First-principles data

## adsorbed H2O2 on Ir(111) with preadsorbed CH2CHCH2 at 2.9 per nm², simulation cell of 1.03 nm² in the surface plane
optB88-vdW//rev-vdW-DF2 results
remark: the same calculation in rev-vdW-DF2 missed its lab check on clean surfaces
adsorption energy (negative if bound): -0.63 eV

## clean (110) surface of molybdenum, surface Mo atom (bonded to 10 Mo, and to Ru of the adsorbate; 0.1 Å above the adsorbate-free surface's top heavy atom; one of 3 alike) beside intact adsorbed Ru(EtCp)2, adsorption density 0.89 nm⁻²
r2SCAN ΔSCF on r2SCAN+rVV10 geometries results
remark: its lab check passed, but had no case like this; partly dissociated, with a bond stretched by over 18%
core-level Mo 3d5/2 binding energy (from the Fermi level, calibrated to one measured line): 227.74 eV
core-level Mo 3d5/2 binding-energy shift (relative to the substrate's own line): -0.15 eV
initial-state part of the Mo 3d5/2 shift (relative to the substrate's own line): -0.04 eV
final-state (screening) part of the Mo 3d5/2 shift (relative to the substrate's own line): -0.11 eV

## gaseous WF5(OH), name: pentafluoro(hydroxo)tungsten
G0W0@ωB97X-D3(BJ)//ωB97X-D3(BJ) results
remark: not checked against measurements
binding energy of occupied level 1 (counted from the highest, with levels of like energy grouped): 14.1 eV
binding energy of occupied level 2 (counted from the highest, with levels of like energy grouped): 15.1 eV
binding energy of occupied level 3 (counted from the highest, with levels of like energy grouped): 15.7 eV
binding energy of occupied level 4 (counted from the highest, with levels of like energy grouped): 16.3 eV
binding energy of occupied level 5 (counted from the highest, with levels of like energy grouped): 16.8 eV
binding energy of occupied level 6 (counted from the highest, with levels of like energy grouped): 17.9 eV

## HfS2:Br (space group P-3m1) with Br substituting 2.08% of S, [Br_S] = 6.2×10²⁰ cm⁻³, bulk layered structure, periodically repeated neutral impurities, r2SCAN+rVV10 lattice of the pure host, spin-orbit coupling not included
LAK on r2SCAN+rVV10 geometries results
remark: the same calculation in HSE06 missed its lab check
theoretical change in the band gap (undoped host with as many electrons in jellium): 0.013 eV
optical effective mass (undoped host with as many electrons in jellium): 0.730 m_e
unscreened plasma energy (undoped host with as many electrons in jellium): 1.08 eV

## gallium(III) phosphide, point defect P_Ga, charge -1, spin 1/2, about C3v symmetry, nucleus: Ga with 4 P at 2.36 Å, 7.77 Å from the atom with the most spin, mean of 6 alike
HSE06 results
remark: the isotropic part lacks core polarization
principal ⁶⁹Ga hyperfine value (smallest in size): 43.5 MHz
principal ⁶⁹Ga hyperfine value (middle in size): 43.8 MHz
principal ⁶⁹Ga hyperfine value (largest in size): 46.9 MHz

## indium(III) phosphide, N_P–H_i complex, charge 0, C3v symmetry, local vibrational mode: the 3rd highest of 4, 2-fold degenerate
HSE06 at r2SCAN's lattice results
harmonic wavenumber (64-site cell, one k-point): 447 cm-1

## hydroxylated wurtzite ZnO(0001) surface with 5.6 OH per nm² in bridge sites, F atom (bonded to Zn of the surface) of intact adsorbed ClF3, adsorption density 0.92 nm⁻²
HSE06 ΔSCF on r2SCAN+rVV10 geometries results
remark: its lab check passed, but had no case like this; the slab has an unscreened polarization field; partly dissociated, with a bond stretched by over 18%; the slab's own field lowers the top's lines by roughly 0.2 eV against the substrate's; at best metastable, as a reacted form is lower; a bond of the surface opens
core-level F 1s binding energy (from the vacuum level of the adsorbate-free surface, calibrated to one measured line): 686.79 eV

## m-hafnium dioxide, C_O–Nb_Hf complex, charge 0, spin 1/2, on the O site with 4 Hf at a mean 2.20 Å, about C1 symmetry, nucleus: C with 1 Nb at 2.00 Å and 3 Hf at 2.26 to 2.37 Å, part of the defect and with the most spin
r2SCAN on HSE06 geometries results
remark: this charge is never the stable one; in a test radical the isotropic part was over 25% off the all-electron value
isotropic ¹³C hyperfine coupling a: 81.2 MHz
axial ¹³C hyperfine coupling b (A∥ = a + 2b): 58.3 MHz

## amorphous In-Ga-O with In:Ga = 2:1, H atom (neighbours Ga at 1.65 Å (which has 4 O), In at 2.20 Å (5 O); nearest O at 2.55 and 2.75 Å) at an O vacancy holding one H (charge -1; as H on metal; the missing O was bonded to 1 In and 2 Ga; nearest metals Ga at 1.8 Å, Ga at 2.0 Å, In at 2.4 Å, Ga at 2.8 Å and In at 3.1 Å)
r²SCAN results
remark: such values missed their lab check, which had only other elements; a learned potential made the glass; it may ionize in a larger cell; metals trap two of the electrons, and in HSE06 such forms are almost never as stable as charge +1
quadrupole coupling C_Q of ²H: 0.066 MHz
field-gradient asymmetry η: 0.11

## gas-phase abstraction Rh(EtCp)(CO)2 + Br → Rh(cyclo[C(CHCH3)CHCHCHCH])(CO)2 + HBr
r2SCAN-D4//ωB97X-D3(BJ) results
remark: the same calculation in ωB97M-V missed its lab check on transition metals' reaction enthalpies
reaction enthalpy at 298 K: -23.3 kJ/mol

## pristine AlN(10-10), ordered monolayer of the alcohol C12H26O (R-OH → RO* + H*, R = dodecyl, H* on a surface anion), molecules packed at 3.24 per nm², 1 to a cell
rev-vdW-DF2 results
remark: this kind of calculation missed its lab check; such changes were mostly too negative
change in work function on coating (the step in the vacuum level, with no band bending): -0.02 eV

## amorphous Ga-Zn-O with Ga:Zn = 1:1, O atom (bonded to 1 Ga and 2 Zn; 3.80 Å from the defect) at interstitial H (charge -1; as a hydroxyl; nearest metals Zn at 2.2 Å, Zn at 2.4 Å, Ga at 2.5 Å, Ga at 3.0 Å and Ga at 3.0 Å)
r²SCAN results
remark: such values missed their lab check; a learned potential made the glass; metals trap two of the electrons; includes a lasting rearrangement of the glass
quadrupole coupling C_Q of ¹⁷O: 5.49 MHz
field-gradient asymmetry η: 0.11